{"compound": "uncovered (110) face of molybdenum", "system": "surface Mo atom (bonded to 10 Mo, and to Si of the adsorbate; level with the adsorbate-free surface's top heavy atom; one of 4 alike) beside reacted SiCl2 (split into Si (on Mo) and 2 × Cl (on Mo)), coverage 0.89 per nm²", "method": "r2SCAN ΔSCF on r2SCAN+rVV10 geometries", "remark": "its lab check passed, but had no case like this; other products may be lower", "binding energy of the Mo 3d5/2 photoemission line (zero at the Fermi level, calibrated using one measured line) [eV]": 227.66, "Mo 3d5/2 core-level shift with respect to the substrate line [eV]": -0.24, "initial-state part of BE(Mo 3d5/2) − BE(substrate Mo 3d5/2) [eV]": -0.23, "final-state component of the Mo 3d5/2 CLS (referenced to the substrate line) [eV]": -0.01}